First-principles data

According to revTPSS, neutral antisite P on the Sb sublattice (site 1 of 3) in monoclinic Ga8PAs4Sb3 (Cm, no. 8) (supercell of 32 atoms) has a theoretical electronic gap between occupied and empty levels of 0.078 eV.
According to HISS, a Li substitutional on Mg (site 1 of 2) in orthorhombic VMg3O4 (Cmmm, no. 65) (substitution level 1/12) has a theoretical electronic gap between occupied and empty levels of 1.195 eV, a total magnetization of the cell of 1 Bohr magnetons and a largest local spin magnetic moment μ_spin of 2.393 Bohr magnetons.
At the HSE06 level, orthorhombic V2CaO5 (Pmmn, no. 59) (remark: not the ground state) shows a theoretical electronic gap between occupied and empty levels of 3.112 eV and a largest local spin magnetic moment μ_spin of 0.787 Bohr magnetons.
According to optB88-vdW, an Au substitutional on In in thortveitite-type indium germanate (C2/m, no. 12) (substitution level 1/6) has a theoretical electronic gap between occupied and empty levels of 0.647 eV.
According to HSE06, Ni substituting for Si in ilmenite-type ZnSiO3 (R-3) (1 in 14) has a theoretical electronic gap between occupied and empty levels of 3.594 eV.
According to HSE06, Sn substituting for Al (site 3 of 7) in Al7P2AsSb4 (R3m) (1 in 28) has a theoretical electronic gap between occupied and empty levels of 0.000 eV.
At the TPSSh level, a neutral W-site vacancy (next to 3 S and 3 Se) in trigonal W2SSeTe2 (P3m1, no. 156) (supercell of 24 atoms) (remark: doubtful) shows a theoretical electronic gap between occupied and empty levels of 0.044 eV.
At the HSE06 level, a neutral In-site vacancy (site 1 of 2) in tetragonal ordered In0.75Ga0.25Sb (P-4m2, no. 115) (supercell of 32 atoms) shows a theoretical electronic gap between occupied and empty levels of 0.000 eV.
At the HSE06 level, orthorhombic CuSr2F6 (Cmce, no. 64) shows a theoretical electronic gap between occupied and empty levels of 5.543 eV and a largest local spin magnetic moment μ_spin of 0.821 Bohr magnetons.
According to HSE06, a Ga substitutional on Si (site 3 of 5) in monoclinic Ge2Si9C (Cm, no. 8) (substitution level 1/36) has a theoretical electronic gap between occupied and empty levels of 0.000 eV.
At the HSE06 level, a neutral P-site vacancy (site 2 of 4) in monoclinic Nb5TaP6 (C2, no. 5) (supercell of 36 atoms) shows a theoretical electronic gap between occupied and empty levels of 0.000 eV.
According to HSE06, monoclinic GaInAsSb (Cm, no. 8) has a theoretical electronic gap between occupied and empty levels of 0.174 eV.
According to TM, a neutral Sb vacancy (site 1 of 3) in Ga2Al6As5Sb3 (Cm) (48-atom cell) has a theoretical electronic gap between occupied and empty levels of 0.000 eV.
According to HISS, neutral antisite P on the In sublattice in orthorhombic Al3InP3As (Pmm2, no. 25) (supercell of 32 atoms) (remark: doubtful: the k-points may have missed a band edge, or a crossing of bands) has a theoretical electronic gap between occupied and empty levels of 0.539 eV.
According to HSE06, a neutral Sn interstitial in SnGe2Si9 (Cm) (36-atom cell) has a theoretical electronic gap between occupied and empty levels of 0.136 eV.
According to vdW-DF3-opt2, As substituting for Te in MgCu2GeTe4 (I-42m) (5% As) has a theoretical electronic gap between occupied and empty levels of 0.000 eV.
According to r2SCAN+rVV10, Fe substituting for Mo in MgMoN2 (P63/mmc) (1 in 8) (remark: doubtful: the moment doesn't fit the electron count, so bands are partly filled on this k-mesh) has a theoretical electronic gap between occupied and empty levels of 0.000 eV.
At the r2SCAN level, a N substitutional on O (4-fold site) in monoclinic lanthanum orthoantimonate (C2/c, no. 15) (substitution level 1/16) shows a theoretical electronic gap between occupied and empty levels of 1.562 eV.
At the vdW-DF level, a Pd substitutional on Li (site 1 of 3) in beta-lithium orthotantalate (C2/c, no. 15) (substitution level 1/12) shows a theoretical electronic gap between occupied and empty levels of 0.474 eV.
At the HSE06 level, a neutral native Ge interstitial in orthorhombic ordered Sn0.2Ge0.4Si0.4 (Imm2, no. 44) (supercell of 30 atoms) shows a theoretical electronic gap between occupied and empty levels of 0.000 eV.
According to DD-PBE0, a neutral Cl-site vacancy (site 3 of 3) in monoclinic ZnTlCl3 (Cc, no. 9) (supercell of 30 atoms) has a theoretical electronic gap between occupied and empty levels of 3.130 eV, a total magnetization of the cell of 1 Bohr magnetons and a largest local spin magnetic moment μ_spin of 0.158 Bohr magnetons.
According to r2SCAN, an Al substitutional on vanadium in monoclinic V2HfO6 (C2/m, no. 12) (substitution level 1/6) has a theoretical electronic gap between occupied and empty levels of 0.388 eV.
At the HSE06 level, a Ga substitutional on Si (site 2 of 10) in trigonal GeSi10C (P3m1, no. 156) (substitution level 1/40) shows a theoretical electronic gap between occupied and empty levels of 0.000 eV.
According to LDA, a Se substitutional on Sb (site 2 of 2) in trigonal AlIn3As2Sb2 (P3m1, no. 156) (substitution level 1/8) has a theoretical electronic gap between occupied and empty levels of 0.000 eV.